| formula | symmetry | functional | computed E_g [eV] |
|---|---|---|---|
| TaPt2Ni | I4/mmm | HISS | 0.00 |